Formula, System, Method, Remark, "Core-level Ir 4f7/2 binding energy (from the Fermi level, calibrated to one measured line) [eV]", Core-level Ir 4f7/2 binding-energy shift (relative to the substrate's own line) [eV]
bare Ir(111) slab, "surface Ir atom (bonded to 9 Ir, and to Cl of the adsorbate; level with the adsorbate-free surface's top heavy atom; one of 3 alike) beside the adsorbed product of the step HfCl4 → HfCl3* + Cl*, coverage 0.98 per nm²", RPBE ΔSCF on r²SCAN+rVV10 geometries, "its lab check passed, but had no case like this; the product may have lower forms", 60.42, -0.39